First-principles data

- trigonal Cs3BaSr2Br9 (#164): r2SCAN+rVV10 shifted to the HSE06 gap real part of the refractive index at 589 nm with the electric field perpendicular to c 1.68, refractive index nc at 589 nm 1.69
- tetragonal Sm4Co3Ga16 (#123): r²SCAN reflection dip wavelength λ_dip 460 nm, minimum reflectance of the dip 57 %